## Hf3AuN in R-3c, #167
GGA-PBE results
volume per atom: 17.1 Å³ per atom

## Sc2Pd3Sn3 in P6_3/mcm, #193
r²SCAN results
theoretical density: 7.75 g/cm³
energy above the convex hull of competing phases: 102 meV/atom
cohesive energy (E_coh): 4.45 eV/atom
total density of states (TDOS) at E_F: 0.38 per eV per atom

## Ra2AgO3 in P4_2/mmc, #131
r²SCAN results
mass of O2 liberated in step 1 per unit mass of starting material: 2.6 %

## YRh2Si2 in I4/mmm, #139
GGA-PBE results
ΔH_f: -1.13 eV/atom

## Co8Te in I4/mmm
r²SCAN results
ΔH_f: 0.18 eV/atom

## SiO2 in Immm, #71
r²SCAN results
theoretical density: 1.49 g/cm³
energy above the convex hull of competing phases: 129 meV/atom
cohesive energy (E_coh): 6.34 eV/atom
experiment: SiO2 (amorphous, fused quartz fiber): density = 2.2 g/cm³; SiO2 (phase not stated): cohesive energy = 1857 kJ/mol (atomisation enthalpy)

## Ba2CaMn2Bi2O2 in I4/mmm, #139
r²SCAN results
theoretical density: 6.66 g/cm³
energy above the convex hull of competing phases: 50 meV/atom
cohesive energy (E_coh): 4.18 eV/atom

## Lu2Co3Si in P6_3/mmc, #194, no spin
r²SCAN results
ΔH_f: -0.38 eV/atom